Simulation summary

r2SCAN molecular dynamics run on clean W(100), one impact of a neutral 15 eV He atom, incident along the normal, on a line that passes 1.36 Å from W at the top and 1.23 Å from W 1.5 Å below the top, slab at 0 K (remark: not checked against measurements; one trajectory, not a mean) finished: E_kin(reflected He) = 13.46 eV, final-to-initial energy ratio of scattered He = 89.7 %, outgoing angle of the reflected helium atom with respect to the surface normal = 35 °, total scattering angle of reflected He with respect to the incident beam direction = 145 °